First-principles data

| compound | case | functional | remark | energy to split into adsorbed clusters of 2 and 2 atoms [eV] |
|---|---|---|---|---|
| 4-atom Ti cluster on CH3-terminated Si(111), with one CH3 per top-layer Si atom | most favorable adsorption geometry found, cluster unreacted with the surface | r2SCAN+rVV10 | this method missed its lab check; includes a change of depth between the clusters; a much lower form may have been missed; rests on an intact structure that is metastable against reacting with the surface; the flat form may be barely stable, or a saddle | 1.28 |